DFT results

formula; space group; method; total magnetic moment per atom [μ_B/atom]
Be2CdTe4Zn; No. 82; r²SCAN+rVV10; 0.00